Simulation summary

the gas-phase EI fragmentation CF₃CH₂CHF₂ + e⁻ → [CF₃CH₂]⁺ (rearrangement ion) + CHF₂ + 2e⁻ (parent molecule: 1,1,1,3,3-pentafluoropropane) was studied in CCSD(T)//ωB97X-D3(BJ), where its thermodynamic threshold (T = 0 K) equals 13.10 eV.
A surface Ru atom (bonded to 6 Al and 4 Ru, and to C and S of the adsorbate; 0.2 Å above the adsorbate-free surface's top heavy atom) beside reacted thiophene (rearranged) on bare RuAl(110) surface (surface coverage 1.00 nm⁻²) was studied in PBEsol ΔSCF on r²SCAN+rVV10 geometries (remark: its lab check passed, but had no case like this; other products may be lower), where its Ru 3d5/2 relative binding energy (substrate line set to zero) equals 0.60 eV.
The initial uptake of Mo(CO)6 after the inhibitor aniline (100 Pa; a full layer wherever it stays) on adsorbate-free W(110) against non-crystalline Si₃N₄ with 4.3 NH₂ and 4.3 NH per square nanometre (precursor gas at 10 Pa) was studied in transition-state theory on r²SCAN+rVV10 (no better than guessing on published processes) (remark: this method missed its lab check on sticking probabilities; first steps on ideal surfaces, not a film's selectivity; one patch of a glass that a learned potential made; the slab has a lower form; this approach missed its lab check on selectivity; uptake on W(110) may be too high), where its log10 uptake rate on W(110) minus log10 uptake rate on Si₃N₄ at 150 °C equals 11.8, its log10 uptake rate on W(110) minus log10 uptake rate on Si₃N₄ at 250 °C equals 10.3 and its log10 uptake rate on W(110) minus log10 uptake rate on Si₃N₄ at 350 °C equals 9.3.
Within HSE06-D3(BJ) on r²SCAN+rVV10 geometries, atomic selenium (one atom) on a freestanding monolayer h-BN nanosheet with a single N-site vacancy (the relaxed defect's two sides differ, and one is called the upper, where it lands from above) is found to have a net magnetic moment of 1 Bohr magnetons and a theoretical Γ–Γ electronic gap with 71 membrane atoms per supercell of 1.43 eV.
the gas-phase unimolecular decomposition of the MgI(NH₂) cation to the MgI cation and neutral NH₂ was studied in ωB97M-V//ωB97X-D3(BJ) (remark: not checked against measurements), where its ΔE_diss(0 K) equals 2.11 eV.
rutile TiO2 with 1 Zn for Ti and 2 Sb for Ti in 8 formula units (lowest arrangement found, stress-free, space group Imm2, the ideal rutile cell's axes a ≤ b, single domain at 0 K and fixed strain) was studied in r²SCAN+rVV10 with PBEsol's Born charges and ε∞ (remark: this method missed its lab check; functionals disagree over twofold along one direction; the cell is polar, so this may be a frozen ferroelectric's response; undoped rutile TiO2 comes out much too soft), where its smallest principal component of the static permittivity tensor equals 33.7, its median eigenvalue of the static permittivity tensor ε_s equals 67.5 and its largest principal component of the total (electronic + ionic) static dielectric tensor equals 217.
an O vacancy near the SiO₂/Si₀.₇₅Ge₀.₂₅(001) interface, Si₀.₇₅Ge₀.₂₅ coherently strained to Si (0.9 Å into the Si0.75Ge0.25 from interface 1, total charge 0, reaction: Si-Si + HF → Si-F + H-Si) was studied in HISS + transition-state theory with a kT/h prefactor (remark: one path at one site in one model; not checked against measurements), where its log10(k_rev/s⁻¹) with zero-point energy correction at 125 °C equals -20.7 and its log10(k_rev/s⁻¹) with zero-point energy correction at 400 °C equals -6.7.
H₂S/monolayer WSe₂, freestanding (coverage 0.66 × 10¹⁴ cm⁻², molecular state) was studied in r²SCAN+rVV10, where its shortest nonbonded distance from S of the adsorbed species to Se of the substrate surface equals 3.58 angstrom and its largest S-H bond length change upon adsorption equals 0.002 angstrom.
C on O's site next to N on O's site in alpha-Al2O3 (space group R-3c) (charge +3, C1 symmetry, atom: the defect's N, with 1 C and 3 Al as neighbours) was studied in DFT (r2SCAN), where its maximum eigenvalue of the atom's 3×3 on-site Hessian block (all other atoms frozen) equals 57.9 eV/Å², its second-largest eigenvalue of the single-atom Hessian (all other atoms frozen) equals 26.7 eV/Å² and its on-site force constant along the softest direction (all other atoms fixed) equals 12.5 eV/Å².
the first transition state in the aqueous cleavage of the Si-O bond of Si(CH2NH2)(OH)2-OSiH3 (a cluster model of a low-k film or a silane's monolayer) by HF2⁻ (3 further explicit waters, etchant at 1 mol/L, associative path; at this point: Si-F forms) was studied in ωB97M-V/SMD//B3LYP-D4, where its Wiberg bond index (WBI) for the Si-O bond to the departing group equals 0.64, its IAO-derived charge of the silicon center equals 1.81 e, its leaving-oxygen IAO charge equals -1.03 e and its Wiberg index of the developing Si···F bond equals 0.20.
The reaction 1/2 Cl2(g) → Cl(surface) on Cl adsorbed on clean Pt(110), coverage 13.8 nm⁻² (surface area of 0.87 nm² per cell) was studied in r²SCAN+rVV10 (remark: this method missed its lab check; a rebuilt layer, which a real surface needn't reach; its electronic state is in doubt; r2SCAN+rVV10's magnetism here may be an artefact), where its mean energy of reaction for building up this coverage from zero equals -1.42 eV and its avg. reaction energy, initial coverage 9.2 nm⁻², final coverage as stated equals -0.79 eV.
Within CCSD(T)//ωB97X-D3(BJ), the gas-phase dissociative ionization e⁻ + HCOF → FCO⁺ + H + 2 e⁻ (remark: not checked against measurements) is found to have a thermodynamic threshold (T = 0 K) of 13.61 eV.
Within transition-state theory on RPBE//r²SCAN+rVV10, the reaction H2(g) + Cl* → H* + HCl(g) (exchange with a surface group; the two bonds swap partners) at a surface Si atom that is rebonded to a step on Si(001)-(2×1):Cl with rebonded SB steps (A = 4.73 nm² per surface cell) (remark: not checked against measurements) is found to have a log₁₀ of the rate of crossing the barrier from the gas, per free site, in s⁻¹, at p = 1 Torr and T = 400 °C of -13.1, a log₁₀ of the rate of crossing the barrier from the gas, per free site, in s⁻¹, at p = 1 Torr and T = 600 °C of -9.1, a log₁₀ of the rate of crossing the barrier from the gas, per free site, in s⁻¹, at p = 1 Torr and T = 800 °C of -6.5 and a log₁₀ of the rate of crossing the barrier from the gas, per free site, in s⁻¹, at p = 1 Torr and T = 1000 °C of -4.8.
Within DFT (r2SCAN), an O atom (bonded to 3 Ga; 3.92 Å from the defect) at an O vacancy holding two H (charge 0; as two H on metals; the missing O was bonded to 2 In, 1 Ga and 1 Zn; nearest metals Ga at 1.7 Å, Zn at 2.0 Å, In at 2.2 Å, In at 2.6 Å and Zn at 3.3 Å) in a-InGaZnO₄ (cooling rate 3 K/ps) (remark: not checked against measurements; a learned potential made the glass; with the core hole its sign may differ) is found to have an O 1s XPS binding energy shift (initial-state approximation) referenced to the mean of all O sites in the defect-free film of 0.23 eV and an initial-state O 1s core-level binding energy shift relative to the same atom in the defect-free structure of 0.00 eV.
Within HSE06 on r²SCAN geometries, an O atom (bonded to 1 Ga and 2 Zn; 3.36 Å from the defect) at interstitial H (charge -1; as a hydroxyl; nearest metals Zn at 2.6 Å, Zn at 2.6 Å, Zn at 2.6 Å, Zn at 2.7 Å and Zn at 2.7 Å) in amorphous gallium zinc oxide with an atomic Ga:Zn ratio of 2:1 (remark: such values missed their lab check; a learned potential made the glass; metals trap two of the electrons, and in HSE06 such forms are almost never as stable as charge +1; includes a lasting rearrangement of the glass) is found to have a ¹⁷O quadrupole coupling C_Q (eQV_zz/h) of 4.95 MHz.
One Ne atom in amorphous-phase Nb₂O₅ (lowest-energy interstitial site of one cell, centre 2.75 Å from the nearest pristine host atom, shortest contact with the host Ne···O 2.81 Å, static configuration) was studied in r²SCAN+rVV10 (remark: a learned potential made the glass), where its net atomic charge on Ne (Bader) equals -0.02 e, its maximum host-atom displacement equals 0.06 angstrom and its strain energy of the glass network equals 0.01 eV.
Within ωB97M-V/SMD//B3LYP-D4, aqueous-phase scission of the titanium–oxygen bond in Ti(OH)₃-OTi(OH)₃ (a molecular model for TiO₂) by H₃PO₄ (3 additional explicit H₂O, etchant at 1 mol L⁻¹, path starting with binding of the new group at the metal center) (remark: this method missed its lab check; includes the metal's uptake of water; the metal may hold too few waters; forms with a further bridge, which can be much lower, were left out) is found to have a relative Gibbs energy of IM3 (bond unbroken, new non-aqua ligand on the metal center, separated reactants = 0, 25 °C) of -9.2 kJ mol⁻¹ and a product-complex free energy at 25 °C, referenced to the free reactants of 15.5 kJ mol⁻¹.
Within DFT (r2SCAN), an H atom (of a hydroxyl; nearest O at 0.978 and 1.74 Å; its O has Ga at 1.92 Å (which has 5 O), In at 2.27 Å (6 O)) at interstitial H (charge -1; as a hydroxyl; nearest metals Ga at 2.3 Å, Ga at 2.6 Å, Ga at 2.7 Å, In at 2.8 Å and Ga at 3.1 Å) in amorphous In-Ga oxide (In:Ga = 1:2) (remark: such values missed their lab check, which had only other elements; a learned potential made the glass; metals trap two of the electrons, and in HSE06 such forms are almost never as stable as charge +1; includes a lasting rearrangement of the glass) is found to have a ²H NMR quadrupolar coupling parameter C_Q of 0.246 MHz and a η_Q of 0.10.
the gas-phase dissociation SeMe(iPr)⁻ (in loosely held pieces) → SeMe + iPr⁻ was studied in ωB97M-V//ωB97X-D3(BJ) (remark: not checked against measurements; the ion is at best metastable), where its ΔE_diss(0 K) equals 2.19 eV.
Within r²SCAN-D4//ωB97X-D3(BJ), the metathesis reaction GeH₄ + Zn(C₂H₅)₂ → GeH₃CH₂CH₃ + ZnH(C₂H₅) in the gas phase (remark: not checked against measurements) is found to have a 298 K activation enthalpy for the singlet channel measured from the separated-reactant asymptote of 134.4 kJ mol⁻¹.
Within r²SCAN+rVV10, H2 adsorbed on a full inhibitor layer of aniline (bound by aniline → C6H6N* + ½ H2; 2.6 per nm²) on bare Mo(110) slab (A = 1.54 nm² per cell) is found to have a d(H_ads–C_surf), shortest of 2.91 angstrom and a net Bader charge on the adsorbed molecule of 0.00 e.
the reactant complex of the gas-phase addition Ta((CH3)3CN)(N(CH3)2)3 + N2H4 → Ta((CH3)3CNH)(N(CH3)2)3(NH2NH) (in the singlet electronic state) was studied in ωB97X-D3(BJ), where its H–N distance (bond broken in the reaction) equals 1.01 angstrom, its MBO(H–N) for the bond broken during the reaction equals 0.95, its separation of the tantalum and nitrogen atoms between which the reaction forms a bond equals 2.43 angstrom, its bond order (Mayer) of the Ta–N bond formed on going from reactants to products equals 0.34, its separation of the hydrogen and nitrogen atoms between which the reaction forms a bond equals 2.84 angstrom and its bond order (Mayer) of the H–N bond formed on going from reactants to products equals 0.00.
the gas-phase ion-pair formation e⁻ + Al(iPr)2 → Al(iPr)⁺ + iPr⁻ + e⁻ was studied in PBE0-D3(BJ)//ωB97X-D3(BJ) (remark: not checked against measurements), where its thermodynamic threshold (T = 0 K) equals 8.96 eV.
ZrO₂ (polar orthorhombic, No. 29) doped with Y and Nb on 6.25% and 6.25% of the cation sites respectively ((001) film, in-plane biaxial strain 0%, a single quasi-random Zr₂₈Y₂Nb₂O₆₄ configuration) was studied in HSE06 on r²SCAN+rVV10 geometries (remark: not checked against measurements), where its theoretical electronic band gap (counting any defect levels) equals 4.69 eV.